First-principles data

Zr3Sn2S5Se5 (P3m1)
functional: rVV10
second-order elastic constant C33: 39.37 GPa
second-order elastic constant C44: 8.91 GPa
VRH Poisson's ratio: 0.259

hexagonal Hf5AlC2 (#187)
functional: PBEsol
bulk modulus: 142 GPa

tetragonal ordered Sc0.75Al0.25N (#139), at 5 GPa
functional: PBEsol
lowest Γ-point phonon frequency excluding acoustic modes (imaginary reported as negative): 139.0 cm-1

tetragonal ordered Cd0.5Zn0.5S (#122)
functional: PBEsol
formation energy: -0.7 eV per atom

hexagonal Cd2SrBr6 (#189)
functional: r²SCAN
remark: without LO-TO splitting
highest phonon wavenumber at q = 0 (without LO–TO splitting): 160 cm-1

K2NiF4-type Ca2SiO4, +1.6% uniaxial strain along [110]
functional: PBEsol+D3(BJ)
average high-frequency dielectric constant: 3.796
n∞ (orientational average): 1.948
lab value: unstrained Ca2SiO4 (larnite): refractive index 1.715 (at 589 nm, single tabulated value)

hexagonal Y3NiIn2Al3 (#189)
functional: PBEsol+DMFT
largest lasting magnetic moment of any d shell in the paramagnetic regime: 0.000 μ_B
largest instantaneous d-electron local moment: 1.014 μ_B
quasiparticle mass enhancement: 1.029

rhombohedral Y2B (#166)
functional: PBEsol+U
volume per atom: 24 Å³/atom

tetragonal HfRhPtZn (#119)
functional: PBEsol
remark: without LO-TO splitting
highest phonon wavenumber at q = 0 (without LO–TO splitting): 189 cm-1

monoclinic WTlOI2Br2 (#12)
functional: HSE06
remark: doubtful: it includes the strain energy of another functional's geometry
formation energy: -0.8 eV per atom

ZrRhSb (F-43m)
functional: PBEsol
VRH Poisson's ratio: 0.304
aggregate compressional wave velocity VP: 5.329 km/s
polycrystalline shear wave velocity: 2.827 km/s
θD from the mean sound velocity: 344.6 K

Cd5Hg3S8 (P3m1)
functional: TPSS
remark: doubtful: it includes the strain energy of another functional's geometry
formation energy: -0.4 eV per atom

tetragonal CdZnSn2Bi4 (#82), at 4.5 GPa
functional: HLE17
DOS near EF (about ±0.2 eV): 0.047 states/eV per atom

hexagonal CrPb2 (#181)
functional: LDA
remark: doubtful
DOS near EF (about ±0.2 eV): 0.608 states/eV per atom

rhombohedral KErTe2 (#166)
functional: PBEsol
Fermi-surface average of vF: 0.540 10⁵ m/s
DOS spin polarization near EF: -86.78 %
maximum local spin moment: 2.659 μ_B

trigonal ordered Ga0.5Al0.5N (#156), at 3 GPa
functional: LDA
directionally averaged hole effective mass (harmonic mean): 0.769 mₑ

rhombohedral BaTiO3, +2.25% uniaxial strain along [11-20]
functional: optB86b-vdW
energy relative to the unstrained structure: 3.003 meV atom⁻¹
σ (uniaxial, tension positive): 3.817 GPa

rhombohedral Sc2MgS4 (#160)
functional: LDA
formation energy: -1.8 eV per atom

monoclinic BeCuGaSe3 (#8)
functional: HSE06
volume per atom: 20 Å³/atom

hexagonal CaBi (#194)
functional: vdW-DF3-opt2
DOS near EF (about ±0.2 eV): 0.354 states/eV per atom
Fermi-surface average of vF: 7.503 10⁵ m/s

orthorhombic Al4NPAs2 (#38)
functional: HISS
calculated band gap: 0.4 eV

tetragonal ZnPbSb2 (#122)
functional: SevenNet-l3i5 (machine-learned potential)
formation energy: 0.0 eV per atom

tetragonal Mg4PdGa (#97)
functional: r²SCAN
lowest Γ-point phonon frequency excluding acoustic modes (imaginary reported as negative): 117.5 cm-1

monoclinic Pd3TeS5 (#8)
functional: vdW-DF-cx
volume per atom: 18 Å³/atom